Simulation summary

With HSE06, we obtain for trigonal Rb$_3$Te$_2$Se (space group No. 143) (remark: doubtful: the cell and its end members may not have kept one structure) a ΔE$_{mix}$ vs. P$\bar{6}$2m RbSe and P$\bar{6}$2m RbTe of 6.206 meV/atom.